DFT results

| Crystal | Symmetry | Functional | Remark | Alloy formation enthalpy from the R-3c parent compounds AgHg<sub>3</sub>SbO<sub>6</sub> and AgHg<sub>3</sub>BiO<sub>6</sub> [meV/atom] |
|---|---|---|---|---|
| rhombohedral Ag<sub>2</sub>Hg<sub>6</sub>BiSbO<sub>12</sub> | R-3 | r2SCAN+D3(BJ) | doubtful: it includes the strain energy of another functional's geometry | 1.356 |